First-principles data

When O-site Se in rhombohedral indium gallium zinc oxide [R3m] (ordered structure, O site coordinated by 1 Ga and 3 Zn, neutral charge state, defect concentration 1×10²⁰ cm⁻³, directionally averaged) is calculated with r2SCAN + T-matrix and Boltzmann transport (remark: this method missed its lab check; the real, disordered material conducts heat much less well), the phonon thermal conductivity at 200 K is 30.9 W/m-K, the phonon thermal conductivity at 400 K is 14.2 W/m-K and the phonon thermal conductivity at 600 K is 9.41 W/m-K.
When W diffusion via vacancies in hexagonal AlCTa2 [P63/mmc] (replacing aluminum, with an aluminum-site vacancy as its partner) is calculated with PBEsol on r2SCAN geometries (remark: the same calculation in r2SCAN missed its lab check; diffusion in real samples may be far faster), the activation energy of diffusion with equilibrium vacancies, referenced to bulk Al is 4.41 eV.
When benzaldehyde adsorbed on bare Mo(110) (1.12 nm² cell) is calculated with transition-state theory on r2SCAN+rVV10, the Arrhenius activation energy of molecular desorption at 250 °C is 4.74 eV, the log10 of the desorption prefactor of the molecularly adsorbed species in s⁻¹ at 250 °C is 19.7, the 150 °C rate constant for desorption as the intact molecule, as log10(k/s⁻¹) is -36.7, the 250 °C rate constant for desorption as the intact molecule, as log10(k/s⁻¹) is -25.9, the 350 °C rate constant for desorption as the intact molecule, as log10(k/s⁻¹) is -18.6 and the 450 °C rate constant for desorption as the intact molecule, as log10(k/s⁻¹) is -13.3.
We ran r²SCAN on vanadium (V, which isn't a vacancy) on Ga's site in zinc-blende GaAs [F-43m] and found that its unpaired-spin count for q = 0 is 2, its unpaired-spin count for q = -1 is 3, its m_loc(V), q = 0, PAW-sphere projection is 1.95 Bohr magnetons and its m_loc(V), q = -1, PAW-sphere projection is 2.35 Bohr magnetons.
We ran r2SCAN+rVV10 on the reaction O-Hf(C5H5)(NMe2)2* + O3 → O-Hf(NMe2)2(C5H5O3)* (oxidant's insertion; following O-H* + HfCp(NMe2)3 → O-Hf(C5H5)(NMe2)2* + HNMe2; the grafted Hf is bonded to two O of the surface) on hydroxylated m-HfO2(-111) with 2.3 terminal and 2.3 bridging OH groups per nm² (in-plane supercell area 1.31 nm²) and found that its TS bond distance C-O, shorter of the two bonds formed in the reaction is 1.88 Å, its TS bond distance C-O, longer of the two bonds formed in the reaction is 2.22 Å and its lower bound on the imaginary frequency of the transition state is 321 cm-1.
When a vacancy of Al next to a vacancy of N in wurtzite AlN [P63mc] (charge +1, spin 1/2, about C1 symmetry, nucleus: N with 3 Al at 1.86 to 1.88 Å, with the most spin) is calculated with DD-PBE0 on HSE06 geometries, the isotropic ¹⁴N hfcc is 29.9 MHz, the axial part b of the ¹⁴N hyperfine interaction (A∥ = a_iso + 2b) is 36.7 MHz, the quadrupolar coupling constant C_Q for nitrogen-14 is 5.44 MHz and the N↑ − N↓ in the atom's Voronoi cell is 0.813 electrons.
When a pair made of Si-site P and a Si monovacancy in β-silicon nitride (charge state -3, Cs symmetry) is calculated with PBEsol at r2SCAN's lattice (remark: further local modes may be missing), the shortest P–N bond length at the defect is 1.510 Å.
When an O atom (in C5H10O2; bonded to C, and to Si of the surface) of reacted tBuCOOH (turned into C6H13O2 (with CH3 from the slab, on Si)) on α-cristobalite SiO2(101) with OSiMe3 and OH coverages of 2.4 and 2.4 nm⁻² (0.61 nm⁻² coverage) is calculated with HSE06 ΔSCF on r2SCAN+rVV10 geometries (remark: its lab check passed, but had no case like this; one of several forms of this termination; other products may be lower), the O 1s BE (vs. E_vac of the adsorbate-free surface, one-point calibration to experiment) is 536.95 eV and the XPS chemical shift of O 1s from the substrate component is -0.28 eV.